DFT results

compound, space group, method, result
Nd3NbO7, No. 62, r2SCAN, 11 component of the elastic stiffness tensor in Voigt notation 248 GPa; 12 component of the elastic stiffness tensor in Voigt notation 122 GPa; 13 component of the elastic stiffness tensor in Voigt notation 63.3 GPa; 22 component of the elastic stiffness tensor in Voigt notation 265 GPa; 23 component of the elastic stiffness tensor in Voigt notation 93.6 GPa; 33 component of the elastic stiffness tensor in Voigt notation 149 GPa
MgCdPu2O8, No. 65, r2SCAN+U, number of 2p electrons per oxygen atom in filled states 4.6; centre of gravity of the occupied O 2p states with respect to the top of the valence band -2.73 eV
AcCmN2, No. 166, r2SCAN, V_zz(Ac) -21.7 ×10²¹ V/m²; EFG asymmetry parameter η at the Ac site 0.00; V_zz(N) -0.11 ×10²¹ V/m²; EFG asymmetry parameter η at the N site 0.00; size of the N NMR quadrupolar coupling C_Q 0.057 MHz; highest N NQR frequency 0.042 MHz
C16H28MnN10O10, No. 2, r2SCAN+rVV10, hull distance 193 meV/atom; cohesive energy 4.57 eV atom⁻¹; crystal density 1.63 g/cm³